DFT results

| Formula | Space group | System | Method | Result |
|---|---|---|---|---|
| Ni | No. 225 | free-standing 1.2 nm thick (111) film, 6 atomic layers thick, [10-1] transport at 300 K, states projected onto atom-centered spheres | DFT (PBEsol) | share of the ballistic conductance (layer 1 from the top) 17.8 %; share of the ballistic conductance (layer 2 from the top) 16.6 %; share of the ballistic conductance (layer 3 from the top) 15.6 % |
| Pd<sub>2</sub>Al<sub>3</sub> intermetallic | No. 164 | free-standing 1.03 nm thick (0001) film, atomic layers: 10, termination: Al on Pd (both surfaces), as-cut outer layer spacing: 1.02 Å, temperature: 300 K, current direction: [11-20], projection: atomic spheres | DFT (r2SCAN) | share of the ballistic conductance (layer 1 from the top, Al) 4.0 %; share of the ballistic conductance (layer 2 from the top, Pd) 18.6 %; share of the ballistic conductance (layer 3 from the top, Al) 4.1 %; share of the ballistic conductance (layer 4 from the top, Pd) 19.9 %; share of the ballistic conductance (layer 5 from the top, Al) 3.5 % |